Simulation summary

When Cd3GeN (Pm-3m, #221) is calculated with WC, the formation energy is 0.4 eV per atom.

We ran optB88-vdW on Cs2KAc3Te6 (C2/m) and found that its volume is 44 Å³ per atom.